Computed values

compound, space group, case, theory, remark, result
3C-silicon carbide, "F-43m, cubic", "In atom occupying a C lattice site (In_C), defect charge +2, spin magnetic moment 3 μ_B", PBEsol, "its small supercell probably lowers the symmetry; from a small supercell, whose images affect the defect strongly", In self-force constant (same in all directions) 15.5 eV/Å²
aluminum arsenide, -, "In atom occupying an Al lattice site (In_Al), zero net charge", r²SCAN, -, In self-force constant (same in all directions) 9.4 eV/Å²
alpha-alumina, "R-3c, rhombohedral", "In atom occupying an Al lattice site (In_Al), zero net charge", r²SCAN, -, on-site spring constant k_min of indium in the most compliant direction 20.8 eV/Å²; on-site IFC of In (intermediate axis) 31.1 eV/Å²; on-site force constant of In along the stiffest direction 31.1 eV/Å²
cubic BAs, F-43m, "In on B's site, neutral", r²SCAN, -, In self-force constant (same in all directions) 17.9 eV/Å²